DFT results

Crystal, Symmetry, Functional, K_0 [GPa]
LiSiB, "Pnma, no. 62", r²SCAN, 103